DFT results

crystal; case; functional; remark; Mo 3d5/2 core-level binding energy relative to EF (calibrated against one experimental peak) [eV]; Mo 3d5/2 relative binding energy (substrate line set to zero) [eV]
adsorbate-free Mo (110) facet; "surface Mo atom (bonded to 10 Mo, and to Cl of the adsorbate; level with the adsorbate-free surface's top heavy atom; one of 4 alike) beside reacted TiCl4 (split into Cl2Ti (on Mo) and 2 × Cl (on Mo)), adsorbed at an areal density of 0.89/nm²"; RPBE ΔSCF on r²SCAN+rVV10 geometries; "its lab check passed, but had no case like this; other products may be lower"; 227.72; -0.18